Computed values

CsRbCl2 (P-3m1) | MACE-MPA-0 (machine-learned potential) | lowest zone-center optical phonon frequency (negative if imaginary) 41.16 cm^-1
ZnCd3O4 (P-43m) | PET-OMat-S+D3(BJ) (machine-learned potential) | atomic volume 15.4 A^3/atom
spinel MgCr2S4, at p = 5 GPa | HSE06 | total magnetic moment per atom 0.86 Bohr magnetons per atom
ordered SnS1.5Se0.5 (Imm2), uniaxial strain ∥ [100]: +1.2% | GGA-PBEsol (remark: doubtful) | directional harmonic mean hole mass ⟨1/mh*⟩⁻¹ 0.617 m_e
In3 O14 Si2 Sr3 Ta1 (P321) | GGA-PBEsol | crystal density 5.387 g/cc | mean nearest-neighbor separation 1.906 Å | a-axis lattice constant 8.470 Å | c-axis lattice parameter 5.301 Å | average of the 4 shortest interatomic distances from the In site 2.057 Å
ordered TiPtS2Te1.5Se0.5, freestanding sheet, at the lattice parameters of Sn2Pt2S4Te3Se | GGA-PBE | calculated E_gap 0.00 eV
Ag1 Li1 S1 (P4/nmm) | MACE-MPA-0 (machine-learned potential) | E_form -0.62 eV per atom
C1 Nb1 S1 Y1 (R3m) | r²SCAN+rVV10 | DOS within ~0.2 eV of EF 0.246 states/eV per atom | average electron speed at the Fermi level 3.203 10⁵ m/s
Cd2 Mg1 Se3 (P3m1), uniaxial strain ∥ [1-100]: +1.5% | r²SCAN0 | calculated E_gap 2.96 eV
Mg2SnBr6, sheet, -1.6% biaxial strain in its plane | PET-OMat-S (machine-learned potential) | strain energy 2.640 meV/atom | mean in-plane stress (σxx + σyy)/2 (negative in compression) -0.574 N/m
Bi2 Ge1 Te4, freestanding sheet, under an in-plane biaxial strain of +2% | MACE-MPA-0 (machine-learned potential) (remark: without LO-TO splitting) | maximum zone-center phonon frequency (no LO-TO splitting) 181 cm^-1
ordered In0.5Ga0.5Se (P3m1), uniaxial strain ∥ [11-20]: +3% | PET-MAD-S 1.6+D3(BJ) (machine-learned potential) | atomic volume 27.1 A^3/atom